## theta-aluminium oxide, nitrogen–vacancy complex (N_O–V_Al)
r²SCAN results
remark: N_O–v_Al(-3) may not be converged; N_O–v_Al can rearrange into a lower defect; v_Al(-3) may not be converged
binding energy (positive if they attract) (N_O(0) + v_Al(-3) → N_O–v_Al(-3)): -0.07 eV

## baddeleyite-type hafnium dioxide, zirconium–fluorine complex (Zr_Hf–F_i)
HSE results
remark: Zr_Hf–F_i can rearrange into a lower defect; F_i can rearrange into a lower defect
binding energy (positive if they attract) (Fermi level at mid-gap): 0.06 eV
binding energy (positive if they attract) (Fermi level at the conduction band's bottom): -0.05 eV

## monoclinic zirconium oxide, niobium–silicon complex (Nb_Zr–Si_Zr)
HSE results
binding energy (positive if they attract) (Fermi level at the host's own trapped hole's level): 0.15 eV
binding energy (positive if they attract) (Fermi level at mid-gap): 0.31 eV
binding energy (positive if they attract) (between neutral defects): 0.04 eV

## beta-Ga2O3 (space group C2/m), Fe on Ga's site next to Li on Ga's site
r²SCAN results
binding energy (positive if they attract) (Fe_Ga(+1) + Li_Ga(+1) → Fe_Ga–Li_Ga(+2)): 0.62 eV
binding energy (positive if they attract) (Fe_Ga(0) + Li_Ga(+1) → Fe_Ga–Li_Ga(+1)): 1.27 eV
binding energy (positive if they attract) (Fe_Ga(0) + Li_Ga(0) → Fe_Ga–Li_Ga(0)): 1.23 eV
binding energy (positive if they attract) (Fe_Ga(0) + Li_Ga(-1) → Fe_Ga–Li_Ga(-1)): 0.85 eV
binding energy (positive if they attract) (Fe_Ga(0) + Li_Ga(-2) → Fe_Ga–Li_Ga(-2)): 0.11 eV